DFT results

(112̄0)-oriented CaYSeS surface [R3m, No. 160], 5.9 Å film
functional: DFT-PBEsol
calculated energy gap: 0.0 eV

CoNi2, (001) film, about 12 Å thick ({111} on the underlying cubic axes), with Pt for the outermost Ni
functional: PBEsol+DMFT
calculated energy gap: 0.0 eV